r2SCAN+rVV10//rev-vdW-DF2 run on CH3CHCH/Ru(0001) adsorption system (remark: the same calculation in rev-vdW-DF2 missed its lab check) finished: energy of formation from CH4(g) and H2(g) = 1.76 eV
r2SCAN+rVV10//rev-vdW-DF2 run on Ta(NH3) on N-terminated ε-TaN(10-11) (remark: the same calculation in rev-vdW-DF2 missed its lab check) finished: formation energy from bulk Ta and gaseous NH3 = -0.05 eV